First-principles data

| formula | symmetry | system | theory | result |
|---|---|---|---|---|
| ZnN6 | C2, no. 5 | under biaxial strain of -2% in the (001) plane | PET-MAD-S 1.6+D3(BJ) (machine-learned potential) | total energy per atom referenced to zero strain 1.810 meV/atom; average in-plane stress (tensile positive) -1.019 GPa |
| CrCo2 | Cmcm | -2% biaxial strain in the (001) plane | hybrid DFT (HSE06) | theoretical E_gap 0.00 eV |
| Ti6RuTeSe | P-6, no. 174 | - | PET-OMat-S (machine-learned potential) | ΔEf -0.52 eV per atom |
| Li6WO6 | R-3, no. 148 | - | B1WC | theoretical direct gap Eg,dir 4.972 eV |
| BiSb3Se3 | R-3m, no. 166 | - | r²SCAN+D3(BJ) | electronic density of states near the Fermi level (within about 0.4 eV) 0.084 states/eV per atom |
| NbMoCr3C2 | Cm, no. 8 | +2% strain applied along the [001] axis | r²SCAN+rVV10 | total energy per atom referenced to zero strain 2.441 meV/atom; σ (uniaxial, tension positive) 3.990 GPa |
| manganese germanium nitride (MnGeN2) | P63/mmc, no. 194 | - | SevenNet-l3i5 (machine-learned potential) | ΔEf 0.12 eV per atom |
| Cd3Zn4Te7 | Cm, no. 8 | - | hybrid DFT (HSE06) | bulk elastic modulus 44 GPa |
| Be5Fe | F-43m, no. 216 | AFM stacking of FM (001) layers | mTASK | magnetic moment 0.00 μB per atom |
| B2Al4As5P | P3m1 | - | DFT (PBEsol) | ΔEf -0.13 eV per atom |
| lead metasilicate (PbSiO3) | Pm-3m, no. 221 | - | hybrid DFT (HSE06) | theoretical direct gap Eg,dir 4.277 eV; hole effective mass mh* harmonically averaged over directions 0.482 m_e |
| LiAg2TaSe4 | I-4, no. 82 | -1.5% strain applied along the [100] axis | DFT (PBEsol) | theoretical E_gap 1.03 eV |
| MgLaNi2Sb2 | P-3m1, no. 164 | - | RPA@r²SCAN | ΔEf -0.70 eV per atom |
| Zr4Si2CN | P-3m1, no. 164 | with the lattice vectors of Ti4Si2CN | DFT-LDA | electronic density of states near the Fermi level (within about 0.2 eV) 0.298 states/eV per atom |
| TiVNiSi3 | Amm2, no. 38 | - | DFT (r2SCAN) | mean atomic volume 12.8 Å^3/atom |
| Tl3SeO4F | I4/mcm, no. 140 | +2.4% strain applied along the [001] axis | mBJ | theoretical E_gap 3.87 eV |